Simulation summary

optB88-vdW predicts that monoclinic Ga3AlNSb2As (Pm, #6) (remark: doubtful: it includes the strain energy of another functional's geometry) has a mixing enthalpy with respect to Pm Ga3AlNAs3 and Pm Ga3AlNSb3 of -3.045 meV/atom.